We ran r²SCAN + transition-state theory on hydrogen interstitial in low-density a-InGaZnO4 with a density of 5.24 g cm⁻³ (168-atom sample no. 8) (remark: a learned potential made the glass; the activation energy is too high, to judge by measurements) and found that its diffusion activation energy of the defect (charge state +1, 100–400 °C) is 1.49 eV and its log D0 (base 10, D0 in cm²/s) from the Arrhenius relation D = D0 exp(-Ea/kT), q = +1, 100 to 400 °C is -1.9.

When the reaction O-H* + Si(OEt)4 → O-Si(OEt)3* + EtOH (first ligand exchange) on amorphous SiO2 surface bearing 4.1 OH groups per nm² (1.45 nm² cell) is calculated with RPBE//r²SCAN+rVV10 (remark: not checked against measurements; one patch of a glass that a learned potential made), the E_ads before reaction (negative = bound) is -0.01 eV, the overall reaction energy, from separated reactants to separated products is -0.18 eV, the reaction energy at the most stable site found, from separated reactants to separated products is -0.08 eV, the energy of reaction from isolated reactants to adsorbed products, before any product desorbs is -0.11 eV and the energy required to desorb the gaseous product is -0.07 eV.